Simulation summary

Calculations on a substitutional O impurity at the C site complexed with an interstitial O atom in 4H-silicon carbide (ground-state configuration in each charge state) with HSE06 (remark: not checked against measurements) yield a change in defect formation energy at -1.5% volumetric strain under hydrostatic deformation, charge state +2, Fermi level at the VBM of 190 meV, a change in defect formation energy at +1.5% volumetric strain under hydrostatic deformation, charge state +2, Fermi level at the VBM of -188 meV, a change in defect formation energy at -2% biaxial strain in the (001) plane for charge state +2, with the Fermi level at the VBM of 988 meV, a change in defect formation energy at +2% biaxial strain in the (001) plane for charge state +2, with the Fermi level at the VBM of -678 meV, an E_form(ε = -1%) − E_form(ε = 0), uniaxial σ ∥ [100], q = +2, EF = EV, lowest-energy orientation of 105 meV and an E_form(ε = +1%) − E_form(ε = 0), uniaxial σ ∥ [100], q = +2, EF = EV, lowest-energy orientation of -200 meV. Calculations on a substitutional Sn impurity at the Al site in sapphire (alumina) (ground-state configuration in each charge state) with r²SCAN (remark: not checked against measurements) yield a lowest eigenvalue of the elastic dipole tensor in charge state -1, with the Fermi level at the VBM (positive for lattice expansion) of 12.8 eV, a median eigenvalue of Pij for q = -1 and EF = Ev (positive = lattice expansion) of 35.0 eV and a most positive principal value of the elastic dipole tensor for charge state -1, Fermi level pinned at the VBM (positive for an expansive defect) of 35.0 eV.